Calculated properties

r2SCAN+rVV10 gives Rb4In2S5 (space group P-1) a formation energy per atom of -1.24 eV atom⁻¹.

r2SCAN predicts that MgGaSn4 (space group P21/c) has a formation energy per atom of 0.14 eV atom⁻¹.

r2SCAN gives EuZrSe3 (space group Pnma) a formation energy per atom of -1.87 eV atom⁻¹.

r2SCAN predicts that Pt3P2 (space group C2/c) has a formation energy per atom of -0.45 eV atom⁻¹.

r2SCAN+U gives NH4FeBP2O8(OH) (space group P21/c) a formation energy per atom of -1.81 eV atom⁻¹.

r2SCAN+rVV10 gives C18H17F3N2 (space group P-1) a formation energy per atom of -0.17 eV atom⁻¹.

r2SCAN gives LaEuAl3O7 (space group P21) a formation energy per atom of -3.42 eV atom⁻¹.

r2SCAN gives Y3FeZn (space group C2/m) a formation energy per atom of -0.08 eV atom⁻¹.

r2SCAN+U gives Na5Fe2(CO3)2(PO4)2 (space group Pm) a formation energy per atom of -2.14 eV atom⁻¹.

r2SCAN predicts that Pd3PtGe4 (space group Pm) has a formation energy per atom of -0.44 eV atom⁻¹.

r2SCAN gives MoRh2Al8 (space group Immm) a formation energy per atom of -0.61 eV atom⁻¹.

r2SCAN gives Sr5Ag3 (space group I4/mcm) a formation energy per atom of -0.22 eV atom⁻¹.

r2SCAN+rVV10 predicts that LaYSe2 (space group R3m) has a formation energy per atom of -2.13 eV atom⁻¹.

r2SCAN+rVV10 gives C10H8N2O2S2Sn (space group P-1) a formation energy per atom of -0.06 eV atom⁻¹.

r2SCAN gives ScRhPdZn (space group F-43m) a formation energy per atom of -0.83 eV atom⁻¹.

r2SCAN gives MgAg2Au (space group F-43m) a formation energy per atom of -0.24 eV atom⁻¹.

r2SCAN predicts that PrErCu2O2S2 (space group P4mm) has a formation energy per atom of -2.21 eV atom⁻¹.

r2SCAN predicts that LaMgCuIn (space group F-43m) has a formation energy per atom of -0.29 eV atom⁻¹.

r2SCAN+rVV10 predicts that Na8As2Po (space group Immm) has a formation energy per atom of -0.64 eV atom⁻¹.

r2SCAN+U gives Al3CrO6 (space group R3) a formation energy per atom of -3.13 eV atom⁻¹.

r2SCAN predicts that AgBiOS (space group Pcca) has a formation energy per atom of -0.72 eV atom⁻¹.

r2SCAN predicts that HfZr2Ni3PdAs4 (space group Pm) has a formation energy per atom of -0.84 eV atom⁻¹.

r2SCAN gives RuIr2Ga4 (space group I4/mmm) a formation energy per atom of -0.40 eV atom⁻¹.

r2SCAN predicts that La21Cr8Sn7C12 (space group R3m) has a formation energy per atom of -0.52 eV atom⁻¹.